First-principles data

Within DFT (PBE), K₃Br₃F₁₀ (space group Cmmm, No. 65) is found to have a net magnetic moment μ of 0.00 Bohr magnetons per atom.